{"formula": "Mg4Ta2Ni3Pd3 intermetallic", "sg": "#123", "xc": "PET-OMat-S (machine-learned potential)", "remark": "without LO-TO splitting", "top zone-centre optical mode [cm-1]": 340}
{"formula": "In5AlGa2PAs7", "sg": "#6", "case": "-4.5% biaxial strain in the (100) plane", "xc": "HSE06", "computed VBM–CBM gap [eV]": 0.83}
{"formula": "alpha-CV2", "case": "at 10 GPa", "xc": "vdW-DF-C09", "electronic DOS in a window of about ±0.4 eV centered on the Fermi energy [states/eV per atom]": 0.625}
{"formula": "In4AsSb3", "sg": "#7", "xc": "HSE12s", "remark": "doubtful: it includes the strain energy of another functional's geometry", "energy relative to the I-42m ordering [meV per atom]": 2.540}